crystal & space group & functional & formation energy from the elements [eV per atom] \\
\hline
GeSSe & P3m1, #156 & PBE+D3(BJ) & -0.25 \\